Compound  System  Functional  Remark  ¹⁴N Fermi contact hyperfine constant [MHz]  Dipolar hyperfine coupling T of ¹⁴N (A∥ = A_iso + 2T) [MHz]
AlN (aluminum nitride)  beryllium–beryllium defect pair (BeAl–BeAl), charge -1, spin 1/2, about Cs symmetry, nucleus: N with 1 Be at 1.73 Å and 3 Al at 1.88 to 1.90 Å, 3.29 Å from the atom with the most spin, mean of 2 alike  r²SCAN on HSE06 geometries  in a test radical the isotropic part was over 25% off the all-electron value  2.68  1.25